DFT results

## ClIRb in P-1
DFT-HSE06 results
calculated band gap: 3.0 eV

## Ti5Ni3 in P4/mmm, (110) surface, 6.3 Å film
DFT-HSE06 results
calculated band gap: 0.0 eV

## (100)-oriented BaGeNi surface in Pnma, 11.7 Å thick film
MS-PBEl results
calculated band gap: 0.0 eV

## Hf₂O in Pnnm
N12-SX results
calculated band gap: 0.0 eV

## (11-20)-oriented Mo₂N₄RuTi surface in P-3m1, 5.7 Å thick film
DFT-HSE06 results
calculated band gap: 0.0 eV

## Ge₄Hf₂Mo₃ in P2₁/c
HISS results
calculated band gap: 0.0 eV

## (100)-oriented PdPt₂Ti₂ surface in P4/mbm, 7.3 Å thick film
DFT-r2SCAN results
calculated band gap: 0.0 eV

## AsLa₂O₈V in I-4m2
DFT-HSE06 results
calculated band gap: 5.2 eV